Sb-doped 3C-SiC (F-43m) with 3.12% of the C sites substituted (1.5×10²¹ cm⁻³), non-SOC calculation, ordered array of neutral impurities, host at its undoped r2SCAN lattice constants
functional: LAK on r²SCAN geometries
remark: not checked against measurements
mean energy of the Sb p level in the valence band (above the valence band edge): -0.34 eV
bottom of the Sb p level in the valence band (above the valence band edge): -0.77 eV
top of the Sb p level in the valence band (above the valence band edge): -0.03 eV
filling of the Sb p level in the valence band: 100 %
share on Sb of the Sb p level in the valence band: 30 %